Simulation summary

free-standing (001) slab of polar orthorhombic (Pca21) HfO2 with 6 cation layers, polar axis c, with 2 NH3 taken up on each face per 26 Å² cell, faces named by its polarization as cut / r2SCAN+rVV10 (remark: not checked against measurements; the film left that phase as it relaxed, and what it became depends on the search) / excess energy per surface area (mean of both faces, relative to the crystal and free NH3 at 0 K): 0.566 J/m² / energy relative to the bulk monoclinic (P21/c) phase and free NH3 at 0 K: 198.9 meV per cation
glassy Ga2O3, O atom (neighbours Ga at 1.85 Å (which has 4 O), Ga at 1.85 Å (4 O), Ga at 1.93 Å (5 O)), defect-free, quenched sample 3, 1 eV broadening, energy scale calibrated to ZnO's measured peak / LAK with a full core hole on r2SCAN geometries (remark: such values missed their lab check; a learned potential made the glass) / onset of the O K-edge absorption (where the cross-section reaches 0.25 Mb): 533.27 eV / centroid of the O K-edge absorption (over 528 to 548 eV): 538.95 eV / peak energy of the O K-edge absorption (1st of 4 peaks): 534.9 eV / peak energy of the O K-edge absorption (2nd of 4 peaks): 537.3 eV / peak energy of the O K-edge absorption (3rd of 4 peaks): 539.0 eV / peak energy of the O K-edge absorption (4th of 4 peaks): 543.6 eV